{"compound": "amorphous InGaZnO4 with a low mass density of 4.75 g cm⁻³", "system": "O atom (bonded to 2 Ga and 1 Zn; 3.38 Å from the defect) at an O vacancy (charge 0; the missing O was bonded to 3 In; nearest metals In at 1.8 Å, In at 1.9 Å, In at 2.3 Å, Ga at 3.2 Å and Zn at 3.6 Å)", "method": "LAK on r2SCAN geometries", "remark": "such values missed their lab check; a learned potential made the glass", "nuclear quadrupole coupling constant C_Q of ¹⁷O [MHz]": 5.28}